a free-standing (001) slab of polar orthorhombic (Pca21) HfO2 with 6 cation layers (polar direction c, 26 Å² surface cell with 1 H⁺ attached to the negative face and 1 OH⁻ to the positive face) was studied in r²SCAN on r²SCAN+rVV10 geometries (remark: not checked against measurements; rough, as the bare film leaves this phase), where its ΔE per surface charge pair added by H2O uptake, vs. the bare slab (negative if favorable) equals -0.671 eV.
Within HSE06 on r²SCAN+rVV10 geometries, a free-standing (001) slab of polar orthorhombic (Pca21) Hf0.5Zr0.5O2 with 8 cation layers (c as the polar axis, Hf layers alternating with Zr layers, 26 Å² surface cell with 1 H⁺ bound to the negative side and 1 OH⁻ to the positive side) (remark: not checked against measurements; rough, as the bare film leaves this phase) is found to have a ΔE per surface charge pair added by H2O uptake, vs. the bare slab (negative if favorable) of -0.811 eV.
a free-standing (001) film of 4 cation layers cut from polar orthorhombic (Pca21) ZrO2 (polar axis c, with 1 × (OH⁻ added on the positive face and H⁺ added on the negative face) per 27 Å² cell) was studied in r²SCAN+rVV10 (remark: not checked against measurements; rough, as the bare film leaves this phase), where its ΔE per surface charge pair added by H2O uptake, vs. the bare slab (negative if favorable) equals -1.079 eV.